{"compound": "KRbS₃", "space_group": "Cmc2₁, No. 36", "method": "r2SCAN meta-GGA", "formation energy [eV per atom]": -1.0}
{"compound": "NbAg₃S₄", "space_group": "P4̄3m, No. 215", "method": "DFT (PBEsol)", "formation energy [eV per atom]": -0.5}
{"compound": "Ni₃PtGeSi₃", "space_group": "Pm, No. 6", "method": "DFT (PBEsol)", "formation energy [eV per atom]": -0.6}
{"compound": "Pb10S9Se", "space_group": "C2/m", "method": "r2SCAN meta-GGA", "formation energy [eV per atom]": -0.7}
{"compound": "InAuCu₂", "space_group": "F4̄3m, No. 216", "method": "PET-MAD-S 1.6 (machine-learned potential)", "formation energy [eV per atom]": 0.0}
{"compound": "NbSiO4", "space_group": "P2", "method": "MACE-MPA-0 (machine-learned potential)", "formation energy [eV per atom]": -2.6}
{"compound": "Al₇CoTi₄", "space_group": "Pmmm, No. 47", "method": "DFT (PBEsol)", "remark": "not the ground state; doubtful: it includes the strain energy of another functional's geometry", "formation energy [eV per atom]": -0.4}
{"compound": "ordered AlP₀.₆As₀.₄", "space_group": "R3m, No. 160", "method": "DFT (PBE)", "formation energy [eV per atom]": -0.6}
{"compound": "ordered CdS₀.₈₇₅Se₀.₁₂₅", "space_group": "P3m1, No. 156", "method": "RPBE", "remark": "doubtful: it includes the strain energy of another functional's geometry", "formation energy [eV per atom]": -0.5}
{"compound": "cubic lead zirconate", "space_group": "Pm3̄m, No. 221", "system": "optimization started from an orthorhombic Pmmm cell", "method": "DFT (PBE)", "formation energy [eV per atom]": -2.4}
{"compound": "SnGaScMgN₄", "space_group": "Pm, No. 6", "method": "PET-OMat-S (machine-learned potential)", "formation energy [eV per atom]": -0.7}
{"compound": "Nb3VO8", "space_group": "Cmmm", "method": "r2SCAN meta-GGA", "remark": "not the ground state", "formation energy [eV per atom]": -2.8}
{"compound": "WZrSSe3", "space_group": "P3m1", "method": "r2SCAN+rVV10", "remark": "doubtful: it includes the strain energy of another functional's geometry", "formation energy [eV per atom]": -1.0}
{"compound": "Ni₄WNb₃Si₄", "space_group": "Pm, No. 6", "method": "MACE-MPA-0 (machine-learned potential)", "formation energy [eV per atom]": -0.6}
{"compound": "HCrO₂", "space_group": "Pmn2₁, No. 31", "measured": "Cr2O3(H2O) (phase not stated): formation enthalpy -360 kcal/mol (298 K)", "method": "r2SCAN+rVV10", "remark": "not the ground state; doubtful: it includes the strain energy of another functional's geometry", "formation energy [eV per atom]": -2.0}
{"compound": "ordered Hf₀.₂₅Zr₀.₅Ti₀.₂₅N", "space_group": "Imma, No. 74", "system": "ordered Imma structure with 46% unlike-atom pairs", "method": "DFT (PBE)", "formation energy [eV per atom]": -1.7}